Computed values

GGA-PBE gives w-BAs a hole mass (harmonic mean over directions) of 0.299 m_e.